{"compound": "HfZrO4 (HZO)", "space_group": "Pc, #7", "system": "H_i-La_Hf associate, polar orthorhombic phase, Hf and Zr in alternate (001) planes, charge +1, spin 1/2, about C1 symmetry, nucleus: O with 1 O at 2.07 Å, 2 Hf at 2.20 to 2.25 Å and 2 Zr at 2.20 to 2.35 Å, 2.07 Å from the atom with the most spin", "method": "HSE", "remark": "a lower, rearranged state exists", "isotropic part of the ¹⁷O hyperfine tensor [MHz]": -72.0, "A_dip(¹⁷O) (A∥ = A_iso + 2A_dip) [MHz]": -66.7, "eQV_zz/h at the ¹⁷O nucleus [MHz]": -6.44, "η": 0.24, "atomic spin population (Voronoi partitioning) [electrons]": 0.407, "s-orbital spin population in the atom's PAW sphere [electrons]": 0.011}
{"compound": "baddeleyite-type hafnium oxide", "system": "Sn_Hf-Sc_Hf associate, charge 0, spin 1/2, about C1 symmetry, nucleus: O with 3 Hf at 2.04 to 2.19 Å, 2.69 Å from the atom with the most spin", "method": "PBEsol on HSE06 geometries", "isotropic part of the ¹⁷O hyperfine tensor [MHz]": -7.17, "A_dip(¹⁷O) (A∥ = A_iso + 2A_dip) [MHz]": -12.7, "atomic spin population (Voronoi partitioning) [electrons]": 0.081}
{"compound": "monoclinic zirconia", "system": "Ni_Zr defect, charge -1, spin 1/2, about C1 symmetry, nucleus: O with 3 Zr at 2.10 to 2.21 Å and 1 Ni at 2.17 Å, 2.17 Å from the atom with the most spin", "method": "HSE", "isotropic part of the ¹⁷O hyperfine tensor [MHz]": -45.6, "A_dip(¹⁷O) (A∥ = A_iso + 2A_dip) [MHz]": -10.0, "eQV_zz/h at the ¹⁷O nucleus [MHz]": -1.61, "η": 0.24, "atomic spin population (Voronoi partitioning) [electrons]": 0.057, "s-orbital spin population in the atom's PAW sphere [electrons]": 0.005}
{"compound": "hexagonal lanthanum oxide", "system": "Zn_La defect, charge +2, spin 3/2, about C3v symmetry, nucleus: O with 1 Zn at 2.00 Å and 3 La at 2.43 to 2.61 Å, 3.13 Å from the atom with the most spin, mean of 3 alike", "method": "r2SCAN on HSE06 geometries", "remark": "a lower, rearranged state exists; the ground state is unsure; in a test radical the isotropic part was over 25% off the all-electron value", "isotropic part of the ¹⁷O hyperfine tensor [MHz]": -3.88, "A_dip(¹⁷O) (A∥ = A_iso + 2A_dip) [MHz]": -2.79}
{"compound": "B1 magnesium oxide", "system": "H_i-Al_Mg associate, charge +1, spin 1/2, about Cs symmetry, nucleus: O with 1 H at 1.91 Å and 6 Mg at 2.06 to 2.18 Å, 1.91 Å from the atom with the most spin, mean of 2 alike", "method": "PBEsol on HSE06 geometries", "remark": "this charge is never the stable one", "isotropic part of the ¹⁷O hyperfine tensor [MHz]": -84.0, "A_dip(¹⁷O) (A∥ = A_iso + 2A_dip) [MHz]": -20.5, "eQV_zz/h at the ¹⁷O nucleus [MHz]": -0.69, "atomic spin population (Voronoi partitioning) [electrons]": 0.128}
{"compound": "rutile GeO2", "space_group": "P42/mnm", "system": "Fe on Ge's site, charge 0, spin 1, about D2h symmetry, nucleus: O with 3 Ge at 1.88 to 1.91 Å, 3.93 Å from the atom with the most spin, mean of 8 alike", "method": "PBEsol on HSE06 geometries", "isotropic part of the ¹⁷O hyperfine tensor [MHz]": -0.47, "A_dip(¹⁷O) (A∥ = A_iso + 2A_dip) [MHz]": -0.45, "eQV_zz/h at the ¹⁷O nucleus [MHz]": 7.78, "atomic spin population (Voronoi partitioning) [electrons]": 0.004}
{"compound": "alpha-alumina", "system": "Cl_O-Cl_O associate, charge +1, spin 1/2, about C1 symmetry, nucleus: O with 4 Al at 1.84 to 1.97 Å, 2.63 Å from the atom with the most spin", "method": "r2SCAN on HSE06 geometries", "remark": "this charge is never the stable one; in a test radical the isotropic part was over 25% off the all-electron value", "isotropic part of the ¹⁷O hyperfine tensor [MHz]": -126, "A_dip(¹⁷O) (A∥ = A_iso + 2A_dip) [MHz]": -11.6}
{"compound": "tetragonal strontium titanate", "system": "Sc_Ti-Na_Sr associate, charge -1, spin 1/2, about C1 symmetry, nucleus: O with 2 Ti at 2.05 to 2.07 Å, 1 Na at 2.74 Å and 2 Sr at 2.74 to 2.81 Å, with the most spin", "method": "DD-PBE0 on HSE06 geometries", "remark": "this charge is never the stable one; some of the distortion may be the host's own", "isotropic part of the ¹⁷O hyperfine tensor [MHz]": -34.6, "A_dip(¹⁷O) (A∥ = A_iso + 2A_dip) [MHz]": -101, "eQV_zz/h at the ¹⁷O nucleus [MHz]": -11.3, "atomic spin population (Voronoi partitioning) [electrons]": 0.662}
{"compound": "β-gallium oxide", "space_group": "C2/m, #12", "system": "Ag_Ga defect, charge -1, spin 1/2, on the Ga site with 6 O at a mean 2.00 Å, about C1 symmetry, nucleus: O with 2 Ga at 1.81 to 1.90 Å and 1 Ag at 2.15 Å, 2.15 Å from the atom with the most spin", "method": "PBEsol on HSE06 geometries", "isotropic part of the ¹⁷O hyperfine tensor [MHz]": -37.5, "A_dip(¹⁷O) (A∥ = A_iso + 2A_dip) [MHz]": -20.8, "eQV_zz/h at the ¹⁷O nucleus [MHz]": 4.74, "atomic spin population (Voronoi partitioning) [electrons]": 0.130}
{"compound": "zircon (ZrSiO4)", "system": "La_Zr-La_Zr associate, charge +2, spin 2, about C2 symmetry, nucleus: O with 1 Si at 1.65 Å and 1 Zr at 2.12 Å, with the most spin, mean of 2 alike", "method": "DD-PBE0 on HSE06 geometries", "remark": "the defect's images may have set the spin's place", "isotropic part of the ¹⁷O hyperfine tensor [MHz]": -12.5, "A_dip(¹⁷O) (A∥ = A_iso + 2A_dip) [MHz]": -24.3, "eQV_zz/h at the ¹⁷O nucleus [MHz]": -10.1, "atomic spin population (Voronoi partitioning) [electrons]": 0.598}
{"compound": "rutile titanium dioxide", "space_group": "P42/mnm, #136", "system": "V_O-Mg_Ti associate, charge -1, spin 1/2, about C1 symmetry, nucleus: O with 2 Ti at 1.83 to 1.97 Å and 1 Mg at 1.97 Å, 1.97 Å from the atom with the most spin", "method": "PBEsol on HSE06 geometries", "isotropic part of the ¹⁷O hyperfine tensor [MHz]": 1.16, "A_dip(¹⁷O) (A∥ = A_iso + 2A_dip) [MHz]": -0.38, "atomic spin population (Voronoi partitioning) [electrons]": -0.005}
{"compound": "tetragonal rutile tin dioxide", "system": "Cd_Sn defect, charge +1, spin 3/2, about C1 symmetry, nucleus: O with 2 Sn at 2.02 to 2.06 Å and 1 Cd at 2.14 Å, 2.76 Å from the atom with the most spin", "method": "PBEsol on HSE06 geometries", "remark": "another electronic state than HSE06's", "isotropic part of the ¹⁷O hyperfine tensor [MHz]": -9.29, "A_dip(¹⁷O) (A∥ = A_iso + 2A_dip) [MHz]": -10.4, "eQV_zz/h at the ¹⁷O nucleus [MHz]": 7.67, "atomic spin population (Voronoi partitioning) [electrons]": 0.225}
{"compound": "bixbyite indium oxide", "space_group": "Ia-3, #206", "system": "Os_In defect, charge +1, spin 1, on the In site with 6 O at a mean 2.18 Å, about Ci symmetry, nucleus: O with 1 Os at 2.05 Å and 3 In at 2.19 to 2.26 Å, 2.05 Å from the atom with the most spin, mean of 2 alike", "method": "PBEsol on HSE06 geometries", "isotropic part of the ¹⁷O hyperfine tensor [MHz]": 2.75, "A_dip(¹⁷O) (A∥ = A_iso + 2A_dip) [MHz]": -2.60, "eQV_zz/h at the ¹⁷O nucleus [MHz]": -3.03, "atomic spin population (Voronoi partitioning) [electrons]": 0.052}
{"compound": "zircon-type hafnium silicate", "system": "N_O-Al_Si associate, charge +3, spin 1/2, about C1 symmetry, nucleus: O with 1 Si at 1.63 Å and 2 Hf at 2.11 to 2.33 Å, 2.85 Å from the atom with the most spin", "method": "HSE", "isotropic part of the ¹⁷O hyperfine tensor [MHz]": -3.85, "A_dip(¹⁷O) (A∥ = A_iso + 2A_dip) [MHz]": -1.84, "eQV_zz/h at the ¹⁷O nucleus [MHz]": -3.07, "η": 0.89, "atomic spin population (Voronoi partitioning) [electrons]": 0.010, "s-orbital spin population in the atom's PAW sphere [electrons]": 0.001}
{"compound": "wurtzite ZnO", "space_group": "P63mc", "system": "S on O's site next to a vacancy of Zn, charge +1, spin 1/2, about C1 symmetry, nucleus: O with 4 Zn at 1.93 to 2.01 Å, 3.7 Å from the atom with the most spin", "method": "HSE", "isotropic part of the ¹⁷O hyperfine tensor [MHz]": -7.05, "A_dip(¹⁷O) (A∥ = A_iso + 2A_dip) [MHz]": -3.55, "eQV_zz/h at the ¹⁷O nucleus [MHz]": -0.92, "η": 0.22, "atomic spin population (Voronoi partitioning) [electrons]": 0.021, "s-orbital spin population in the atom's PAW sphere [electrons]": 0.001}
{"compound": "α-quartz silica", "space_group": "P3221, #154", "system": "S_O-C_Si associate, charge +1, spin 1/2, about C1 symmetry, nucleus: O with 2 Si at 1.61 to 1.62 Å, 2.96 Å from the atom with the most spin", "method": "r2SCAN on HSE06 geometries", "remark": "in a test radical the isotropic part was over 25% off the all-electron value", "isotropic part of the ¹⁷O hyperfine tensor [MHz]": -2.25, "A_dip(¹⁷O) (A∥ = A_iso + 2A_dip) [MHz]": -4.58}